DFT results

At the HSE06 with spin-orbit coupling where it matters, at 300 K level, GaSnTaO6 (space group P42nm) shows a conduction-band DOS effective mass from HSE06 of 0.72 m0. At the HSE06 with spin-orbit coupling where it matters, at 300 K level, K2NiF4-type AlNdCaO4 (space group I4mm, no. 107) (remark: without spin-orbit coupling) shows a conduction-band DOS effective mass from HSE06 of 0.56 m0. At the HSE06 with spin-orbit coupling where it matters, at 300 K level, Mo15CdMg8O32 (space group Cm, no. 8) (carriers: electrons) (remark: without spin-orbit coupling) shows a conduction-band DOS effective mass from HSE06 of 5.58 m0. According to HSE06 with spin-orbit coupling where it matters, at 300 K, gallium phosphate (space group P2_1/c, no. 14) (carriers: electrons) has a conduction-band DOS effective mass from HSE06 of 0.56 m0. According to HSE06 with spin-orbit coupling where it matters, at 300 K, tin(IV) sulfate (space group P2_1/c, no. 14) (carriers: electrons) has a conduction-band DOS effective mass from HSE06 of 0.44 m0. According to HSE06 with spin-orbit coupling where it matters, at 300 K, AuYO2 (space group P6_3/mmc, no. 194) has a conduction-band DOS effective mass from HSE06 of 1.05 m0. At the HSE06 with spin-orbit coupling where it matters, at 300 K level, YLu3O6 (space group Ia-3, no. 206) (carriers: electrons) shows a conduction-band DOS effective mass from HSE06 of 0.45 m0. At the HSE06 with spin-orbit coupling where it matters, at 300 K level, Ga4Sc2O9 (space group C2/m, no. 12) (carriers: electrons) shows a conduction-band DOS effective mass from HSE06 of 0.42 m0. According to HSE06 with spin-orbit coupling where it matters, at 300 K, Sr2AsO4Cl (space group Pbcm, no. 57) (carriers: electrons) has a conduction-band DOS effective mass from HSE06 of 0.45 m0.